trigonal ordered Si0.5Sn0.5 (P3m1), under biaxial strain of +2.4% in the (10-10) plane, other dimensions fixed by DFT (PBEsol) (remark: doubtful) => electron-phonon resistivity at 300 K 70.3 uOhm cm
TaRhCoZn (I-4m2), at 10 GPa by DFT (r2SCAN) => near-Fermi-level density of states (DOS, window half-width ≈ 0.2 eV) 0.326 states/eV per atom, ⟨vF⟩ 5.711 10⁵ m/s
triclinic HgGaAlSeTe3 (P1) by HSEsol => B0 34 GPa
rhombohedral CdAl4P4S (R3m) by MACE-MPA-0 (machine-learned potential) => B0 85 GPa